At the r2SCAN meta-GGA level, Ge3Si5 in Amm2 shows a calculated band-gap energy of 0.68 eV.
At the HSE06@PBE level, a (100)-oriented Ga2AlSb3 surface in Imm2 (film thickness 6.6 Å) shows a calculated band-gap energy of 0.64 eV.